Mg adatom on Mo(211) by RPBE (remark: the same calculation in r2SCAN+rVV10 missed its lab check on barriers) => E$_d$ (hopping, easiest direction) 0.210 eV, activation energy for adatom hopping in the second easiest direction 1.031 eV
reaction SiH* → H* + Si* on Si-terminated Mo3Si(110) precovered with 4.4 Cl per nm², cell cross-section 1.35 nm^2 by RPBE//rev-vdW-DF2 => activation barrier relative to the adsorbed reactant 0.50 eV, reverse activation barrier from the separately adsorbed products 0.27 eV
a single Cu adatom on Zn(0001) by r²SCAN+rVV10 (remark: this method missed its lab check on barriers; a lower route may have been missed) => activation barrier for atomic exchange between the adatom and the surface layer 0.456 eV
AlGaSb$_2$ (P$\bar{4}$m2, tetragonal), ruthenium-for-gallium substitution, ordered alloy by r²SCAN+rVV10 (remark: the spin is unsure) => unpaired electron count at charge +1 0.0, unpaired electron count at charge 0 1, on-site magnetic moment of Ru in the 0 charge state, integrated over the PAW sphere 0.58 Bohr magnetons